Calculated properties

Mg3HfTi2N6 (C2/m, #12) / r²SCAN (remark: has imaginary modes) / most imaginary phonon frequency: -107 cm-1 / highest phonon frequency: 729 cm-1
defect chalcopyrite cadmium indium telluride / r2SCAN and r2SCAN+rVV10 (remark: signs depend on the cell's orientation) / ions' part of the Pockels coefficient (r41): -0.79 pm/V / ions' part of the Pockels coefficient (r63): -0.48 pm/V / ions' part of the Pockels coefficient (r51): 0.32 pm/V / ions' part of the Pockels coefficient (r13): 0.15 pm/V
Zr2FeNiSb2 (I-42d, #122), for T = 600 K / r²SCAN / median free path (heat carriers): 21 nm / median speed (heat carriers): 2.9 km/s / median lifetime (heat carriers): 6.3 ps
InVO4 (Cmcm) / r²SCAN / mean static permittivity: 8.8 / mean polar phonon: 63 meV / mean phonon: 49 meV